{"compound": "SbO2", "space_group": "No. 225", "system": "fixed BiO2 cell", "method": "PET-MAD-S 1.6 (machine-learned potential)", "longitudinal speed of sound in a polycrystal [km/s]": 5.236, "transverse speed of sound in a polycrystal [km/s]": 3.074, "elastic Debye temperature [K]": 425.3}
{"compound": "Zn2CdO3", "space_group": "No. 8", "system": "[100] axis strained uniaxially by +1.5%", "method": "HSE06@PBE", "calculated band gap [eV]": 1.74}